Computed values

C₄HfSi₃ (P4̄m2) by DFT (r2SCAN) (remark: doubtful) => hole effective mass (harmonic mean over directions) 0.721 m₀